| Crystal | System | Theory | Remark | Result |
|---|---|---|---|---|
| complex of one oxygen vacancy and 2 hydrogen atoms near the interface of amorphous SiO2 with the β-Ga2O3(-201) substrate | 1.0 Å deep, β-Ga2O3 side of interface 1 | r2SCAN meta-GGA | one site in one model; shallow levels aren't counted; the passivant doesn't stay bonded at the defect; includes a wider rearrangement of the stack; its depth differs with its charge | preferred charge state for Fermi level at VBM (β-Ga2O3) 4 e; favored defect charge state with the Fermi level at E_C of β-Ga2O3 0.00 e |
| bare (100) face of TiN | surface Ti atom (bonded to 5 N, and to O of the adsorbate; 0.1 Å below the adsorbate-free surface's top heavy atom; one of 4 alike) beside the adsorbed product of the step CCTBA → CO* + C11H10Co2O5* (CCTBA dissociates at its Co-C bond), surface coverage 0.86 nm⁻² | r2SCAN on r2SCAN+rVV10 geometries | the product may have lower forms | net Bader charge of the titanium atom in the ground state 1.92 e; Ti Bader charge (core-hole state, incl. hole charge) 1.54 e; max–min spread in initial-state Ti 2p3/2 chemical shifts among like atoms 0.06 eV |
| gaseous Ba(OH)2 | name: dihydroxobarium | G0W0@ωB97X-D3(BJ)//ωB97X-D3(BJ) | not checked against measurements | ionization energy of occupied level 2, counted from the highest, degenerate levels grouped 9.3 eV; ionization energy of occupied level 3, counted from the highest, degenerate levels grouped 13.3 eV; ionization energy of occupied level 4, counted from the highest, degenerate levels grouped 13.8 eV; ionization energy of occupied level 5, counted from the highest, degenerate levels grouped 27.2 eV |
| Pbcn Hf0.5Zr0.5O2 (100) slab in vacuum (6 cation layers) | indexed with a = 4.9 Å, b = 5.7 Å, c = 5.2 Å, Hf and Zr on alternating planes, each surface with 1 NH in place of O per 30 Å² | HSE06 on r2SCAN+rVV10 geometries | not checked against measurements | polymorph energy of the bulk from which the slab was cut, measured from the monoclinic (P21/c) bulk 84.1 meV per cation |
| the aqueous cleavage of the Si-O bond of Si(OH)3-OTi(OH)3 (a cluster model of a silicate of Ti) by acid hydrolysis with H3O⁺ | 3 further explicit waters, etchant at 1 mol/L, an alternative to the lowest path found, associative path | r2SCAN-D4/SMD//B3LYP-D4 | this method missed its lab check; the metal has fewer neighbors than in many solids, so may react far more easily than its film; the metal may hold too few waters; forms with a further bridge, which can be much lower, were left out | ΔG‡ at 25 °C (maximum rise in G from the reactants or any prior minimum) 47.5 kJ/mol |
| amorphous In-Ga oxide (In:Ga = 2:1) | In atom (bonded to 6 O; to 7 O without the defect; 2.37 Å from the defect) at an O vacancy (charge +2; the missing O was bonded to 2 In and 2 Ga; nearest metals Ga at 2.3 Å, Ga at 2.3 Å, In at 2.4 Å, In at 2.4 Å and In at 3.6 Å) | LAK on r2SCAN geometries | such values missed their lab check, which had only other elements; a learned potential made the glass | ¹¹⁵In NQCC (C_Q) 206 MHz |
| V_O near the orthorhombic Hf0.5Zr0.5O2(100)/amorphous SiO2 interface | at a depth of 0.6 Å in amorphous SiO2 from interface 1 | HISS | one site in one model; shallow levels aren't counted; includes a wider rearrangement of the stack | equilibrium defect charge state for E_F at the orthorhombic Hf0.5Zr0.5O2 VBM 2 e |
| oxygen adatom on the (110) face of RuAl with both aluminum and ruthenium in the terminating layer | - | rev-vdW-DF2 | - | net charge of the adsorbed species by Bader analysis -1.18 e; ΔΦ upon adsorption (1 adsorbate per 1.01 nm²) 0.13 eV; highest adsorbate normal-mode frequency (harmonic approximation) 487 cm⁻¹ |
| La2Si2O7 (amorphous) | reaction La-O + NH3 → La-NH2 + H-O of one molecule with one La-O bond, bond length 2.64 Å (representative site), attacked La bonded to 8 O, leaving O bonded to 1 Si and 3 La, angles to the bond 94°, 98° and 113°, precursor state with the molecule alongside | r2SCAN+rVV10 | a learned potential made the glass | distance of the departing oxygen atom from the attacked lanthanum atom 2.59 Å; distance between the attacked La and the N of the molecule 2.53 Å; interatomic distance between the reacting molecule's N and the migrating H 1.02 Å; O(leaving)–H(transferred) distance 3.86 Å |
| amorphous Si3N4 with F and NH surface densities of 4.3 and 4.3 nm⁻², respectively | etch step (*N)2(*NH)SiF + HF(g) → (*N)2SiF2···*NH2 (HF adding across the Si-N back bond (to *NH)), initial Si coordination: F 1.59, N 1.69, N 1.80, N 1.84 Å, cell area 1.16 nm² | r2SCAN+rVV10 | one patch of a glass that a learned potential made; one site of one small amorphous model; the surface is metastable, as it has a lower form | Hirshfeld partial charge on the reacting nitrogen in the transition state -0.26 e; Hirshfeld partial charge on the reacting fluorine in the transition state -0.20 e; Hirshfeld partial charge on the reacting hydrogen in the transition state 0.12 e |
| short-circuited MoN(0001)/Al0.86B0.14N(0001)/MoN(0001) capacitor with a wurtzite film and Mo-terminated electrodes | 8 cation planes thick, ordered alloy with zigzag chains of the rarer cation, NiAs-type MoN strained to fit the film, single domain, planes counted from the interface that the polarization points away from | r2SCAN+rVV10 | not checked against measurements; the electrode is strained by up to 6.4%; an interface reacted | out-of-plane polar shift between the cation and anion sublattices at cation layer 7 0.56 Å; out-of-plane polar shift between the cation and anion sublattices at cation layer 8 0.53 Å |
| MoO2Cl2 adsorbed on zinc-blende ZnS(110), with one H2S for each top Zn, a third of them split into SH and H | undissociated, 0.82 molecules/nm² | r2SCAN+rVV10 | - | deformation energy of the surface 0.21 eV; adsorbate distortion energy 0.69 eV; interaction term of the adsorption energy, with adsorbate and surface in their deformed geometries -1.73 eV; non-local van der Waals contribution to the adsorption energy -0.34 eV; ΔZPE of adsorption 0.02 eV; harmonic wavenumber of the highest-frequency adsorbate mode 1007 cm⁻¹ |